First-principles data

With r²SCAN+rVV10, we obtain for a surface Cu atom (bonded to 9 Cu, and to Cl of the adsorbate; level with the adsorbate-free surface's top heavy atom; one of 8 alike) beside reacted CCl4 (split into CCl2 (on Cu) and 2 × Cl (on Cu)) on clean Cu(111) surface (coverage = 1.14/nm2) (remark: other products may be lower) a Cu-Cu bond length (min) of 2.48 Å, a max. Cu-Cu bond distance of 2.58 Å and a Cu–Cl bond length to the adsorbate of 2.39 Å.